crystal & system & theory & remark & result \\
\hline
amorphous indium-zinc oxide (5:1 In:Zn) & O atom (bonded to 3 In; 3.71 Å from the defect) at an O vacancy (charge +2; the missing O was bonded to 3 In and 1 Zn; nearest metals Zn at 2.5 Å, In at 2.6 Å, In at 2.7 Å, In at 2.7 Å and In at 3.0 Å) & LAK on r²SCAN geometries & such values missed their lab check; a learned potential made the glass & C_Q(¹⁷O) 5.67 MHz \\
cubic diamond (C) & substitutional W dopant, atoms exchanged with reservoirs of the pure elements & HSE06 & a hybrid suits this metal reservoir poorly; not checked against measurements & defect formation energy with E_F halfway between the VBM and CBM 13.59 eV; equilibrium charge state for a mid-gap Fermi level 0.00 e; energy of formation for net charge +2 with the electron chemical potential at the VBM 11.94 eV; energy of formation for net charge +1 with the electron chemical potential at the VBM 12.34 eV; energy of formation for net charge 0 with the electron chemical potential at the VBM 13.59 eV \\